DFT results

1. ordered Sc0.125Al0.875N (space group Cm), substitutional manganese impurity at the aluminum site (Mn_Al), alloy with ordered site occupancy, 2a crystallographic site with 4 adjacent nitrogen atoms, 1.91 Å away on average: hybrid DFT (HSE06) shortest Mn–N bond length, q = -1 2.05 Å, off-center distance of the Mn dopant, charge state -1 0.04 Å
2. ordered Ga0.125Al0.875N (space group Cm), substitutional manganese impurity at the aluminum site (Mn_Al), alloy with ordered site occupancy, 4b crystallographic site with 4 adjacent nitrogen atoms, 1.89 Å away on average: DFT (r2SCAN) shortest Mn–N bond length, q = -1 2.06 Å, off-center distance of the Mn dopant, charge state -1 0.02 Å